DFT results

According to r2SCAN meta-GGA, tetragonal KRb3S2 in P-4m2 has a calculated lowest direct bandgap of 2.438 eV.
According to TASK, monoclinic Ta2Ca3O8 in C2/m has a calculated lowest direct bandgap of 6.394 eV.